{"formula": "Mn2FeIr2CoAl2", "sg": "P-4m2", "xc": "PBEsol", "near-Fermi-level density of states (DOS, window half-width ≈ 0.4 eV) [states/eV per atom]": 0.663, "spin polarization around the Fermi energy [%]": 84.70, "largest on-site spin moment [μB]": 2.826}
{"formula": "Ti2Tc2NiPdAl2", "sg": "P-4m2", "case": "superlattice with 2/2 periodicity", "xc": "r2SCAN", "remark": "doubtful: the average over energy may be far from the value at the Fermi level itself, and can even change the other way", "near-Fermi-level density of states (DOS, window half-width ≈ 0.4 eV) [states/eV per atom]": 0.267}
{"formula": "CoCu3", "sg": "I4/mmm", "xc": "v2-sregTM", "near-Fermi-level density of states (DOS, window half-width ≈ 0.4 eV) [states/eV per atom]": 0.956, "spin polarization around the Fermi energy [%]": -68.39, "largest on-site spin moment [μB]": 1.576}
{"formula": "Mn2FeGa", "sg": "P4/mmm", "xc": "PBEsol", "near-Fermi-level density of states (DOS, window half-width ≈ 0.4 eV) [states/eV per atom]": 0.885, "spin polarization around the Fermi energy [%]": 13.52, "polycrystalline shear modulus in the Voigt-Reuss-Hill approximation [GPa]": 80.51, "Young's modulus (Voigt–Reuss–Hill average) [GPa]": 211.3, "stiffness matrix element C11 [GPa]": 302.0, "stiffness matrix element C12 [GPa]": 92.25}
{"formula": "YNiPtB2C", "sg": "Cmmm", "case": "2 + 2 superlattice", "xc": "HISS+SOC", "near-Fermi-level density of states (DOS, window half-width ≈ 0.4 eV) [states/eV per atom]": 0.288}
{"formula": "Ba2MgCu3Sb2P2", "sg": "Pmm2", "case": "1 + 1 superlattice", "xc": "r2SCAN", "near-Fermi-level density of states (DOS, window half-width ≈ 0.4 eV) [states/eV per atom]": 0.185}
{"formula": "Ag", "sg": "Im-3m", "xc": "LDA", "near-Fermi-level density of states (DOS, window half-width ≈ 0.4 eV) [states/eV per atom]": 0.265}
{"formula": "Ti2Fe4AlGa", "sg": "P4/mmm", "case": "superlattice with 1/1 periodicity", "xc": "r2SCAN-L", "near-Fermi-level density of states (DOS, window half-width ≈ 0.4 eV) [states/eV per atom]": 0.989, "spin polarization around the Fermi energy [%]": -42.50, "largest on-site spin moment [μB]": 0.385}
{"formula": "NbAu4Ag", "sg": "P4/mmm", "xc": "AM05", "near-Fermi-level density of states (DOS, window half-width ≈ 0.4 eV) [states/eV per atom]": 0.479}
{"formula": "MoWCoNi", "sg": "P4/mmm", "case": "superlattice with 2/2 periodicity", "xc": "LDA", "near-Fermi-level density of states (DOS, window half-width ≈ 0.4 eV) [states/eV per atom]": 0.880, "largest on-site spin moment [μB]": 0.000}
{"formula": "AuIn", "sg": "P63/mmc", "xc": "WC", "near-Fermi-level density of states (DOS, window half-width ≈ 0.4 eV) [states/eV per atom]": 0.410, "stiffness matrix element C12 [GPa]": 94.98, "stiffness matrix element C13 [GPa]": 82.53, "stiffness matrix element C44 [GPa]": 41.54}
{"formula": "LaPd2SbP", "sg": "P4/nmm", "xc": "r2SCAN", "near-Fermi-level density of states (DOS, window half-width ≈ 0.4 eV) [states/eV per atom]": 0.368}
{"formula": "Ta3Nb3Te2", "sg": "R32", "case": "superlattice with 1/1 periodicity", "xc": "PBEsol", "near-Fermi-level density of states (DOS, window half-width ≈ 0.4 eV) [states/eV per atom]": 0.520}
{"formula": "Pt3Mg2In", "sg": "P4/mmm", "xc": "HSE12", "near-Fermi-level density of states (DOS, window half-width ≈ 0.4 eV) [states/eV per atom]": 0.216}
{"formula": "PtNiGe", "sg": "P4/nmm", "xc": "PBEsol", "near-Fermi-level density of states (DOS, window half-width ≈ 0.4 eV) [states/eV per atom]": 0.232}
{"formula": "TaTiNbMo3", "sg": "P2/c", "case": "superlattice with 2/2 periodicity", "xc": "PBEsol", "near-Fermi-level density of states (DOS, window half-width ≈ 0.4 eV) [states/eV per atom]": 0.960}
{"formula": "Fe2PtPdSiGe", "sg": "P4mm", "case": "superlattice with 1/1 periodicity", "xc": "WC", "near-Fermi-level density of states (DOS, window half-width ≈ 0.4 eV) [states/eV per atom]": 0.693, "spin polarization around the Fermi energy [%]": -66.81, "largest on-site spin moment [μB]": 1.824, "E_MAE (easy axis > 0) [meV per atom]": 0.234, "MCA energy density (+ easy axis, − easy plane) [MJ/m³]": 2.805, "mL (most magnetic element) [μB]": 0.057}
{"formula": "Cu3Ag3Sn2", "sg": "P21/m", "case": "2 + 2 superlattice", "xc": "HSE06", "near-Fermi-level density of states (DOS, window half-width ≈ 0.4 eV) [states/eV per atom]": 0.231}
{"formula": "AgAuIn4", "sg": "P-3m1", "case": "4 + 4 superlattice", "xc": "r2SCAN+SOC", "near-Fermi-level density of states (DOS, window half-width ≈ 0.4 eV) [states/eV per atom]": 0.324}
{"formula": "MgIrRuCoC", "sg": "Pmmm", "case": "superlattice with 3/3 periodicity", "xc": "HSE03", "near-Fermi-level density of states (DOS, window half-width ≈ 0.4 eV) [states/eV per atom]": 0.380}
{"formula": "Ti6AgAu", "sg": "Pm-3", "case": "superlattice with 1/1 periodicity", "xc": "rSCAN", "near-Fermi-level density of states (DOS, window half-width ≈ 0.4 eV) [states/eV per atom]": 1.093}
{"formula": "MnCoZn2", "sg": "P4/mmm", "xc": "r2SCAN", "near-Fermi-level density of states (DOS, window half-width ≈ 0.4 eV) [states/eV per atom]": 0.414, "spin polarization around the Fermi energy [%]": -33.06, "largest on-site spin moment [μB]": 3.650, "mL (most magnetic element) [μB]": 0.002}
{"formula": "CoB", "sg": "Pnma", "xc": "AM05", "remark": "doubtful: the average over energy may be far from the value at the Fermi level itself, and can even change the other way", "near-Fermi-level density of states (DOS, window half-width ≈ 0.4 eV) [states/eV per atom]": 0.383}
{"formula": "TaPd5", "sg": "C2/m", "xc": "OFR2", "near-Fermi-level density of states (DOS, window half-width ≈ 0.4 eV) [states/eV per atom]": 0.560}